Simulation summary

| formula | space group | theory | static εr |
|---|---|---|---|
| Sr3CaO8 | P2 | DFT (PBEsol) | 9.2 |